* In3Au2SbP4 in Cm: r2SCAN meta-GGA (remark: doubtful: the cell and its end members may not have kept one structure) mixing enthalpy with respect to C2/m In3Au2Sb5 and C2/m In3Au2P5 7.550 meV atom⁻¹
* In3Au2Sb2P3 in Cm: PBEsol+D3(BJ) (remark: doubtful: it includes the strain energy of another functional's geometry) mixing enthalpy with respect to C2/m In3Au2Sb5 and C2/m In3Au2P5 6.324 meV atom⁻¹